Calculated properties

[r2SCAN meta-GGA] non-crystalline InGaZnO₄, Zn atom (bonded to 5 O; to 4 O without the defect; 3.41 Å from the defect) at an O vacancy (charge +2; the missing O was bonded to 2 In and 2 Zn; nearest metals Zn at 2.2 Å, In at 2.3 Å, In at 2.4 Å, Zn at 2.5 Å and Zn at 3.4 Å) (remark: not checked against measurements; a learned potential made the glass; without the cell's charged background, about 0.2 eV higher per unit of positive charge; with the core hole its sign may differ): initial-state Zn 1s core-level shift (CLS) from the mean Zn binding energy in the defect-free film = -0.03 eV, initial-state Zn 1s core-level binding energy shift relative to the same atom in the defect-free structure = 0.25 eV